Computed values

compound; symmetry; system; method; remark; result
Cu2SnS3; Cc; (010) surface, 5.6 Å film; DFT-LDA; -; "avg. NN distance rNN 2.243 angstrom; slab thickness between the outermost nuclei 4.088 angstrom; minimum nearest-neighbour distance 2.189 angstrom"
SnSSe; C2/m, No. 12; 2D sheet, 1 layer; PBEsol+D3(BJ); -; VBM depth below vacuum 6.17 eV
VTa2C3; Immm, No. 71; (010) face, 4.4 Å film; DFT (PBEsol); -; surface energy γ 1.87 J m-2
Sb2Se2Te; R3m, No. 160; 2D sheet, 3 layers; PBE+D2; doubtful; E_vac − E_CBM 5.30 eV
Nb2TiCN2; P-3m1, No. 164; lead dopant on a titanium site, 1 in 4; vdW-DF-cx; -; average DOS within approximately ±0.4 eV of the Fermi level 0.398 states/eV per atom
Ga3Al2P5; Cm; neutral Al-on-Ga antisite (site 1 of 3), 30-atom cell; DFT (PBEsol); -; "average outward relaxation of the first-neighbor shell around the defect 0.006 angstrom; maximum displacement of a host atom from its unrelaxed position 0.007 angstrom"
Si3GeSn2; Cm, No. 8; (010) face, 6.2 Å film, hydrogen-capped; DFT (PBE); -; E_vac − E_CBM 3.48 eV
Si9C; R3m, No. 160; -; GFN1-xTB (tight binding); -; average DOS within approximately ±0.4 eV of the Fermi level 0.090 states/eV per atom
epsilon-InSe; -; 2D sheet, 1 layer; PBE0@PBE; -; VBM depth below vacuum 6.81 eV
Ta2HfC3; I4/mmm, No. 139; (001) face, 13.5 Å film; vdW-DF-cx; doubtful: it includes the strain energy of another functional's geometry; surface energy γ 2.11 J m-2
MoP; P-6m2, No. 187; (11-20) face, 4.9 Å film; MACE-MPA-0 (machine-learned potential); -; surface energy γ 2.29 J m-2
ordered GaP0.5Sb0.5; Pmn2_1, No. 31; (100) face, 4.1 Å film; PBE+D3(BJ); -; E_vac − E_CBM 3.72 eV